First-principles data

Formula & Space group & Method & Remark & E_form [eV/atom] & expt. \\
\hline
Sn2Pb3SeTe4 & R-3m, rhombohedral & GGA-PBEsol & - & -0.37 & - \\
IrSbTe & P213, cubic & WC & doubtful: it includes the strain energy of another functional's geometry & -0.40 & - \\
BaAs & P-6m2, hexagonal & DFT-LDA & - & -1.03 & - \\
hexagonal antiperovskite Ba3NBi & - & r2SCAN meta-GGA & - & -1.04 & - \\
LiH3O2 & C2/m, monoclinic & r²SCAN+D3(BJ) & - & -1.39 & formation enthalpy -188.77 kcal/mol (single crystal, 298 K) \\
SnMgPb2Se4 & P2/m, monoclinic & r2SCAN meta-GGA & - & -0.76 & - \\
Zn2CdMg2Te5 & I-4m2, tetragonal & DFT-LDA & - & -0.55 & - \\
TaLaAs & P4/nmm, tetragonal & HSE06 hybrid DFT & - & -0.89 & - \\
InTl2Sc6S3 & C2/m, monoclinic & MACE-MPA-0 (machine-learned potential) & - & -1.14 & - \\
Pb3BaO4 & I4mm, tetragonal & PBEsol+D3(BJ) & doubtful: it includes the strain energy of another functional's geometry & -1.46 & - \\
In5Mg3Au4 & P-43m, cubic & OFR2 & - & -0.40 & - \\
CdNaAsO4 & I-4, tetragonal & r2SCAN meta-GGA & - & -1.53 & - \\
La3YAl4S12 & Pm & MACE-MPA-0 (machine-learned potential) & - & -1.60 & - \\
Zn2AuTi & Fm-3m, cubic & RPA@r²SCAN & - & -0.23 & - \\
ZnNaRbF6 & P312, trigonal & r²SCAN+SOC & doubtful: a missing or small moment may come from starting with too little spin, or none & -2.11 & - \\
In4Ga4Sr3Ba & Pm, monoclinic & GGA-PBEsol & - & -0.49 & - \\
BaSrMo2O8 & Pm & mBEEF & - & -2.79 & - \\
Sc2OSeF2 & R-3m & SevenNet-l3i5 (machine-learned potential) & - & -3.06 & - \\
AlCu2 & Cmmm, orthorhombic & PET-OMAD-S (machine-learned potential) & - & -0.20 & AlCu2 (phase not stated): formation enthalpy -16.5 kcal/mol (298 K) \\
ZnAuZr2 & P4/mmm, tetragonal & HSE06 hybrid DFT & - & -0.34 & - \\
Sc6O & P-31m & r2SCAN meta-GGA & - & -0.91 & - \\
ZrTeHCl & R3m, rhombohedral & r²SCAN+D3(BJ) & - & -1.30 & - \\
Al2Co5La & I4/mmm, tetragonal & SCAN & doubtful: it includes the strain energy of another functional's geometry & -0.06 & - \\
Na2AuCoO4 & Cm & r2SCAN meta-GGA & - & -1.16 & - \\